- C4H5BrClN3 [P-1], at 0.5 GPa: rVV10 lowest zone-centre optic mode frequency (negative when imaginary) 51.88 cm^-1